First-principles data

Formula & Symmetry & Case & Theory & Hole mobility at 600 K (AMSET) [cm² V⁻¹ s⁻¹] & Seebeck coefficient calculated with AMSET at 600 K and a hole concentration of 10¹⁹ cm⁻³ [μV K⁻¹] \\
\hline
Mg$_{2}$BaSb$_{2}$ & P$\bar{3}$m1 & temperature: 600, carriers: holes, doping: 19 & AMSET in r2SCAN with spin-orbit coupling & 25 & 344 \\